| Formula | Space group | Functional | E_form [eV/atom] |
|---|---|---|---|
| Pb3SeTe2 | Pmmn | DFT-PBEsol | -0.42 |